First-principles data

amorphous InGaZnO4, Ga atom (bonded to 4 O; 2.24 Å from the defect) at interstitial H (charge -1; as a hydroxyl; nearest metals Zn at 2.2 Å, Ga at 2.2 Å, Ga at 2.6 Å, Zn at 2.8 Å and In at 3.1 Å)
functional: LAK on r2SCAN geometries
remark: such values missed their lab check; a learned potential made the glass; metals trap two of the electrons, and in HSE06 such forms are almost never as stable as charge +1; includes a lasting rearrangement of the glass
⁷¹Ga quadrupole coupling constant (C_Q): 6.7 MHz